Calculations on the reaction As-As + H2 → As-H + H-As of one molecule with one As-As bond in As2Se3 (amorphous) (at one 2.54 Å bond picked for a low transition state, with the attacked As bonded to 2 Se and 1 As, and the leaving As to 2 Se and 1 As at angles of 84° and 99° to the bond, at the transition state) with r2SCAN+rVV10 (remark: a learned potential made the glass; other bonds change too; the gap nearly closes, so one determinant may be unreliable) yield an As(attacked)–As(leaving) distance of 4.38 Å, a separation between the As under attack and the incoming molecule's attacking H of 2.97 Å, a distance between the molecule's attacking and transferred hydrogen atoms of 0.76 Å and a separation between the departing arsenic and the hydrogen being transferred of 2.30 Å.